ordered KTa₀.₅Nb₀.₅O₃ in P4mm, tetragonal
functional: HSE06
computed direct gap E_g^dir: 3.23 eV
computed band gap including spin-orbit coupling: 3.18 eV
expt.: KTa0.5Nb0.5O3 (alloy): band gap = 3.6 eV

Al₂B₆Co₁₄Ni₆Y in R3m, rhombohedral
functional: r2SCAN
average volume per atom: 10.1 A^3/atom